Simulation summary

With r2SCAN, we obtain for a (100)-oriented surface of ZnCdSSe [#31] (6.1-Å-thick slab) a specific surface energy of 0.42 J/m2.
With MACE-MPA-0 (machine-learned potential), we obtain for a (110)-oriented surface of Au2Ni [#139] (6.0-Å-thick slab) a specific surface energy of 1.15 J/m2.
Calculations on a (110)-oriented surface of NiScMg [#123] (9.0-Å-thick slab) with HSEsol (remark: doubtful: it includes the strain energy of another functional's geometry) yield a specific surface energy of 1.26 J/m2.
With PBEsol, we obtain for a (100)-oriented surface of NiVSi [#62] (14.8-Å-thick slab) (remark: doubtful: the cells may be in different spin or electronic states, so their differences needn't come from the stated change) a specific surface energy of 3.27 J/m2.
With HSE06, we obtain for a (010)-oriented surface of Zn3CdTe4 [#8] (6.5-Å-thick slab) a specific surface energy of 0.27 J/m2.
Calculations on a (11-20)-oriented surface of SnHf6C [#148] (8.5-Å-thick slab) with PBEsol yield a specific surface energy of 2.02 J/m2.
Calculations on a (0001)-oriented surface of Cu2Ni3Co [#164] (18.2-Å-thick slab) with PBEsol yield a specific surface energy of 2.43 J/m2.
With vdW-DF3-opt2, we obtain for a (100)-oriented surface of VNbC [#62] (15.7-Å-thick slab) (remark: doubtful: it includes the strain energy of another functional's geometry) a specific surface energy of 3.43 J/m2.
With LDA, we obtain for a (0001)-oriented surface of AuCo2Sc4 [#166] (21.3-Å-thick slab) (remark: doubtful: it includes the strain energy of another functional's geometry) a specific surface energy of 1.40 J/m2.
With r2SCAN, we obtain for a (101)-oriented surface of BiCu3Ba2O6 [#123] (11.0-Å-thick slab) a specific surface energy of 0.80 J/m2.
Calculations on a (110)-oriented surface of ZnNiHfMg [#216] (6.7-Å-thick slab) with r2SCAN yield a specific surface energy of 1.63 J/m2.
Calculations on the (11-20) surface of IrCo2 [P-6m2] (3.9 Å film) with HSE06 (remark: not the ground state; doubtful: it includes the strain energy of another functional's geometry) yield a specific surface energy of 2.20 J/m2.